rev-vdW-DF2 predicts that 6R-TaSe2 has a density of electronic states g(E) within roughly 0.2 eV on either side of the Fermi level of 0.626 states/eV per atom.

r2SCAN meta-GGA predicts that CeNi [Pm-3m] has a density of electronic states g(E) within roughly 0.2 eV on either side of the Fermi level of 2.309 states/eV per atom, an average v_F of 1.961 10⁵ m/s, a G_VRH of 6.92 GPa, a VRH Young's modulus of 20.21 GPa, a total energy with respect to the Cmcm structure of 100.4 meV/atom and a ν (Hill average) of 0.461.

GGA-PBEsol gives TlCdCrCl6 [P312] (remark: doubtful) a directionally averaged hole effective mass (harmonic mean) of 3.233 m0.

N12 gives VO [P63mc] a density of electronic states g(E) within roughly 0.4 eV on either side of the Fermi level of 1.065 states/eV per atom and a total energy with respect to the R-3m structure of 52.49 meV/atom.